With rev-vdW-DF2, we obtain for the elementary step SiBrCl2* + * → SiCl2* + Br* on C54-TiSi2(111) with Si termination a Si-Br distance in the transition state (breaking bond) of 3.11 Å, a magnitude of the transition state's imaginary frequency (rigid slab) of 28 cm-1, a net Bader charge on the adsorbate in the transition state of -0.75 e and a zero-point correction to the forward barrier of -0.01 eV.
Calculations on SiBrCl2* → SiCl2* + Br* on the Si-terminated Mo5Si3(110) surface with rev-vdW-DF2 yield a Si-Br distance in the transition state (breaking bond) of 2.40 Å, a magnitude of the transition state's imaginary frequency (rigid slab) of 3 cm-1, a net Bader charge on the adsorbate in the transition state of -0.40 e and a zero-point correction to the forward barrier of -0.01 eV.
Calculations on the reaction SiHBr3* → SiHBr2* + Br* on Si-terminated NbSi2(10-12) with rev-vdW-DF2 (remark: a lower path, on which other bonds change too, may exist; further bonds break past the saddle) yield a Si-Br distance in the transition state (breaking bond) of 2.38 Å, a magnitude of the transition state's imaginary frequency (rigid slab) of 67 cm-1, a net Bader charge on the adsorbate in the transition state of -0.24 e and a zero-point correction to the forward barrier of -0.02 eV.
Calculations on the MoSi2(10-11) surface reaction SiBr2I2* → SiBrI2* + Br* (hexagonal crystal structure, Si-terminated slab) with rev-vdW-DF2 (remark: the surface itself rearranges) yield a Si-Br distance in the transition state (breaking bond) of 2.58 Å, a magnitude of the transition state's imaginary frequency (rigid slab) of 15 cm-1, a net Bader charge on the adsorbate in the transition state of -0.38 e and a zero-point correction to the forward barrier of -0.03 eV.
Calculations on the reaction SiH3Br* → SiH3* + Br* on Si-terminated TiSi(210) (axes b < c < a) with rev-vdW-DF2 (remark: it probably has a faster way to split) yield a Si-Br distance in the transition state (breaking bond) of 2.84 Å, a magnitude of the transition state's imaginary frequency (rigid slab) of 74 cm-1, a net Bader charge on the adsorbate in the transition state of -0.79 e and a zero-point correction to the forward barrier of -0.01 eV.
With rev-vdW-DF2, we obtain for the reaction SiBr* → Br* + Si* on Si-terminated HfSi(210) (axes b < c < a) a Si-Br distance in the transition state (breaking bond) of 2.85 Å, a magnitude of the transition state's imaginary frequency (rigid slab) of 17 cm-1, a net Bader charge on the adsorbate in the transition state of -0.79 e and a zero-point correction to the forward barrier of -0.01 eV.
Calculations on cleavage of bromine from surface-bound SiBr2Cl, with SiBrCl and Br both staying adsorbed, on tetragonal WSi2(112) terminated by silicon with rev-vdW-DF2 yield a Si-Br distance in the transition state (breaking bond) of 2.77 Å, a magnitude of the transition state's imaginary frequency (rigid slab) of 13 cm-1, a net Bader charge on the adsorbate in the transition state of -0.60 e and a zero-point correction to the forward barrier of -0.02 eV.
With rev-vdW-DF2, we obtain for the reaction SiBr4* → SiBr3* + Br* on Si-terminated TaSi2(10-12) a Si-Br distance in the transition state (breaking bond) of 2.38 Å, a magnitude of the transition state's imaginary frequency (rigid slab) of 68 cm-1, a net Bader charge on the adsorbate in the transition state of -0.21 e and a zero-point correction to the forward barrier of -0.02 eV.